First-principles data

compound	case	functional	remark	result
AlHMe2 adsorbed on amorphous SiO2 with 4.1 OH per nm²	coverage 0.69 per nm², intact	RPBE-D3//r2SCAN+rVV10	the same calculation in r2SCAN+rVV10 missed its lab check; one small patch, and a learned potential made the glass; counts from the monomer, though the vapour can be largely dimers; the surface is metastable, as it has a lower form; at best metastable, as a reacted form is lower in r2SCAN+rVV10	adsorption energy (negative if bound) -1.08 eV
atomic F adsorbed on Si(111), with one OH on each top Si atom	coverage of 0.87 × 10¹⁴ cm⁻²	ωB97M-V//r2SCAN+rVV10	not checked against measurements; an idealized termination; a bond of the surface opens	adsorption energy (negative if bound) -3.60 eV; adsorption energy with respect to 1/2 F2(g) -2.79 eV
ZnEt2 adsorbed on aminated monoclinic HfO2(001), with 3.8 bridging NH2 and 3.8 bridging OH per nm²	coverage 0.95 per nm², intact	HSE06-D3//r2SCAN+rVV10	not checked against measurements; the surface is metastable, as it has a lower form	adsorption energy (negative if bound) -1.18 eV